Computed values

Formula  Space group  System  Functional  Remark  Result
Li₄HgP₂ (lithium mercury phosphide)  R3̄m  -  r2SCAN  -  calculated largest eigenvalue gap in the neighborhood of the Fermi level 0.815 eV; calculated occupied-unoccupied gap 0.815 eV
hexagonal U₂N₃  -  (0001)-oriented surface, 5.7 Å film  rVV10  -  net magnetization 0.6 Bohr magnetons per atom
Fr₅Br₄I  Immm  (100)-oriented surface, 5.2 Å film  HSE06  -  calculated energy gap 4.4 eV
K2Cu2SiC3  I4mm  -  PET-OMAD-S (machine-learned potential)  -  cell volume per atom 25 Å3/atom
Ru₄Zn₂GaGe (ruthenium zinc gallium germanide)  P4/mmm  Si_Ge center, 1 in 4  r2SCAN  -  length of lattice vector a 4.220 angstrom; c lattice constant 5.976 angstrom; mean distance between the dopant and its 8 nearest neighbours 2.533 angstrom; change in average atomic volume -0.548 %
Ni₇B₃ (nickel boride)  P6₃mc  neutral Vac_Ni center (site 3 of 3), 40-atom cell, B-rich  r2SCAN  -  ΔEf 1.0 eV
La₂ScAlO₆ (lanthanum scandium aluminum oxide)  P2₁/c  Hg_Al center, 1 in 4  r2SCAN+rVV10  -  M_tot per cell 1 μ_B; maximum local spin moment 0.272 μ_B
SrCu2GeSe4  Ama2  -  HSE06  -  calculated largest eigenvalue gap in the neighborhood of the Fermi level 1.813 eV; calculated occupied-unoccupied gap 1.813 eV
Mg₂Al₂Se₃Te₂  P3̄m1  -  rVV10  -  stiffness matrix element C33 55.16 GPa; stiffness matrix element C44 12.28 GPa; VRH Poisson's ratio 0.272
CaLaPtSi (calcium lanthanum platinum silicide)  Pm  -  PBEsol  -  bulk modulus K 69 GPa
Co₃Pt₅ intermetallic  P4/mmm  (110)-oriented surface, 5.7 Å film  HSE06  -  vacuum work function 5.1 eV
L12 TaIr3  Pm-3m  Mn substituting for Ta, 1 in 8  LDA  doubtful: it includes the strain energy of another functional's geometry  energy of substitution 2.9 eV